At the rev-vdW-DF2 level, a 2 QL α-In2Se3 film (octahedral sides in, tetrahedral sides out) sheared from AbBcA BaCcB to AbBcA CbAaC stacking order (anion sites in capitals, lowest plane first, at a biaxial strain of +1%) (remark: the same calculation in r2SCAN+rVV10 missed its lab check; sensitive to the choice of valence shells) shows a shear domain-wall width w from the Frenkel-Kontorova (FK) model of 3.10 nm.